First-principles data

Pd7Ni in Fm-3m, Co-for-Ni substitution, 1 out of 4 | DFT-PBEsol | density of states within about 0.4 eV of the Fermi level 1.565 states/eV per atom | spin polarisation near the Fermi level -30.61 % | largest spin moment on one atom 2.228 μB
Sc5SbTe4 in I4/m | DFT-PBEsol | density of states within about 0.4 eV of the Fermi level 0.666 states/eV per atom
TaNb5 in F-43m | OFR2 | density of states within about 0.4 eV of the Fermi level 0.985 states/eV per atom | energy of mixing from Nb and Ta in the Fd-3m structure -16.64 meV/atom
Mg5Ga2 in C2/c, Al-for-Ga substitution, 1 out of 8 | DFT-r2SCAN | density of states within about 0.4 eV of the Fermi level 0.309 states/eV per atom
Nb3Si2 in P4/mbm, Ir substituting for Nb (6-fold site), 1 in 18 | DFT-PBEsol | density of states within about 0.4 eV of the Fermi level 0.565 states/eV per atom
Co3PdZr2Si4 in C222 | AM05 | density of states within about 0.4 eV of the Fermi level 0.621 states/eV per atom
Ag2ZnAlTe4 in C2 | DFT-PBEsol | density of states within about 0.4 eV of the Fermi level 0.491 states/eV per atom
LiWF6 in Fm-3m, O substituting for F, 1 in 24 | DFT-r2SCAN | density of states within about 0.4 eV of the Fermi level 0.828 states/eV per atom
Ti2IrCo in R-3m, Zr-for-Ti substitution, 1 out of 16 | DFT-r2SCAN | density of states within about 0.4 eV of the Fermi level 0.512 states/eV per atom | net spin moment of the cell 0.082 μB | largest spin moment on one atom 1.577 μB
NbVN2 in P-6m2, C-for-N substitution (next to 6 V), 1 out of 24 | DFT-r2SCAN | density of states within about 0.4 eV of the Fermi level 0.337 states/eV per atom
TiAlTa2C4 in P2/m, neutral Ta vacancy (site 2 of 2), 32-atom host supercell | r²SCAN+rVV10 | density of states within about 0.4 eV of the Fermi level 0.214 states/eV per atom
Mg5AgZn2 in Fmmm, Al-for-Zn substitution, 1 out of 8 | DFT-HSE06 | density of states within about 0.4 eV of the Fermi level 0.290 states/eV per atom
In3SbTe2 in C2/m, Cl-for-Te substitution, 1 out of 10 | DFT-r2SCAN | density of states within about 0.4 eV of the Fermi level 0.306 states/eV per atom
ScPtPdZn in I-4m2, neutral Sc vacancy, 32-atom host supercell | DFT-r2SCAN | density of states within about 0.4 eV of the Fermi level 0.323 states/eV per atom
rock-salt ScSe | DFT (LDA) | density of states within about 0.4 eV of the Fermi level 0.581 states/eV per atom
Ca2Ru2O7 in I41/amd, F-for-O substitution (next to 2 Ru), 1 out of 28 | MS1 | density of states within about 0.4 eV of the Fermi level 0.624 states/eV per atom
Ca2ScPt7P3 in I-4m2, neutral Pt antisite on the P site (4-fold site), 26-atom host supercell | DFT-PBEsol | density of states within about 0.4 eV of the Fermi level 0.397 states/eV per atom
Ba2MgZn3Al4 in P-4m2, neutral Zn antisite on the Al site (site 1 of 3), 30-atom host supercell | DFT-PBEsol | density of states within about 0.4 eV of the Fermi level 0.555 states/eV per atom
Ti10NiSnSb4 in C2, neutral Ni antisite on the Ti site (15-fold site), 32-atom host supercell | DFT-PBEsol | density of states within about 0.4 eV of the Fermi level 1.022 states/eV per atom
Ta3W4N7 in P-6m2, C-for-N substitution (site 4 of 4), with 14.3% carbon | r²SCAN+SOC | density of states within about 0.4 eV of the Fermi level 0.322 states/eV per atom
Sc3Cu6Ga5 in C2/m, neutral Ga antisite on the Sc site (17-fold site), 28-atom host supercell | DFT-PBEsol | density of states within about 0.4 eV of the Fermi level 0.461 states/eV per atom
Nb3Te4 in P63/m, Mg-for-Nb substitution, 1 out of 18 | DFT-PBEsol | density of states within about 0.4 eV of the Fermi level 0.436 states/eV per atom
Co9Ag7 in P3m1 | SCAN+rVV10 | density of states within about 0.4 eV of the Fermi level 0.658 states/eV per atom | spin polarisation near the Fermi level -60.17 % | largest spin moment on one atom 2.047 μB
SrMgAuAg in R3m, Hf-for-Sr substitution, 1 out of 13 | DFT-PBEsol | density of states within about 0.4 eV of the Fermi level 0.464 states/eV per atom